Within r²SCAN, a Ga atom (with a share of the trapped electrons; neighbours O at 1.84, 1.87 and 1.88 Å; nearest metal In at 2.63 Å; 5.1 Å from the defect) at interstitial H (charge -1; as a hydroxyl; nearest metals Zn at 2.3 Å, Ga at 2.3 Å, In at 2.6 Å, Ga at 2.7 Å and Ga at 3.2 Å) in amorphous InGaZnO4 (remark: such values missed their lab check; a learned potential made the glass; it may ionize in a larger cell; metals trap two of the electrons, and in HSE06 such forms are almost never as stable as charge +1; includes a lasting rearrangement of the glass; the sign means little, as η is near 1) is found to have a gallium-71 quadrupolar coupling C_Q of 7.0 MHz and a quadrupole asymmetry parameter η of 0.98.